Simulation summary

When Ta13W3 (space group Amm2) is calculated with HSE, the density of states within about 0.4 eV of the Fermi level is 0.934 states/eV per atom.
We ran PET-OMat-S (machine-learned potential) on Ca3LaRh4Sn8 (space group Cm) and found that its bulk modulus is 65 GPa.
We ran optB88-vdW on a neutral In vacancy in Mg2InN (space group R-3m) (28-atom cell) and found that its density of states within about 0.4 eV of the Fermi level is 0.264 states/eV per atom.
When the (001) surface of PdSbF6 (space group Fm-3m) (4.2 Å film) is calculated with HSE (remark: doubtful: it includes the strain energy of another functional's geometry), the surface energy is -0.04 J/m2.